Calculated properties

Calculations on a ruthenium-vacancy complex (RuNi–VNi) in nickel (in the lowest-lying minimum on its diffusion path) with RPBE (remark: a rival form or path lies close; this method missed its lab check) yield a lowest principal value of the elastic dipole (positive if it expands the crystal) of -0.3 eV, a middle principal value of the elastic dipole (positive if it expands the crystal) of 0.0 eV and a highest principal value of the elastic dipole (positive if it expands the crystal) of 0.0 eV.
With HSE06, we obtain for a gold interstitial defect (Au_{i}) in gallium nitride (in the lowest-lying minimum on its diffusion path) (remark: not checked against measurements) a lowest principal value of the elastic dipole (positive if it expands the crystal) (charge +1, Fermi level at the valence band top) of 23.2 eV, a middle principal value of the elastic dipole (positive if it expands the crystal) (charge +1, Fermi level at the valence band top) of 26.7 eV and a highest principal value of the elastic dipole (positive if it expands the crystal) (charge +1, Fermi level at the valence band top) of 36.5 eV.